Calculated properties

Crystal  Symmetry  System  Method  Result
Tl4CdV5O15Cl  P4  -  HSE  theoretical least direct gap 2.91 eV; theoretical band gap with spin-orbit coupling 2.89 eV; theoretical least direct gap with spin-orbit coupling 2.89 eV
Pt3CrTe8  C2/m  -  r2SCAN+rVV10  shear modulus 28.3 GPa; Young's modulus 70.7 GPa; Poisson ratio 0.25; density 8.99 g/cm³; hydrostatic bulk modulus 38.3 GPa; universal anisotropy index 2.6
PdGeTe4  P2/m  -  r2SCAN+rVV10  width of hyperbolic range 0.00 eV; mean interband ε2 from 800 to 2500 nm 71
C19H19FeN  P21  57Fe Mössbauer spectrum  r2SCAN+rVV10  isomer shift against α-iron (Fe) 0.40 mm/s; quadrupole splitting (Fe) 1.85 mm/s; field gradient Vzz (Fe) 11.1 ×10²¹ V/m²; field gradient's asymmetry (Fe) 0.10
C17H15ClO2S  P-1  -  r2SCAN+rVV10  mean Bader basin volume (C) 10.2 Å³; mean Bader basin volume (H) 6.7 Å³; mean Bader basin volume (O) 16.5 Å³; mean Bader basin volume (S) 15.5 Å³; mean Bader basin volume (Cl) 31.3 Å³
Nb3Rh2Ir  P4/mmm  -  r²SCAN  volume 15.7 Å³ per atom
Sr3AuZn  Pmmn  -  r²SCAN  interband ε2 (3 eV) 3.6; interband ε2 (5 eV) 2.9
SrPt2Al3  C2/m  -  r²SCAN  permittivity at 633 nm (ε1) -11; permittivity at 633 nm (ε2) 11
Cs3CePu2Te6  C2/m  -  HSE  theoretical band gap 1.62 eV
NiRhIr  I4mm  -  r²SCAN  interband ε2 (3 eV) 15; interband ε2 (5 eV) 4.9
Sr4NiFe3O12  Im-3m  -  r2SCAN+U  reflectance (450 nm) 43 %; reflectance (550 nm) 25 %; reflectance (633 nm) 20 %; reflectance (650 nm) 20 %
Ba3AuP  P2_1/m  -  r2SCAN+rVV10  mean interband ε2 from 800 to 2500 nm 11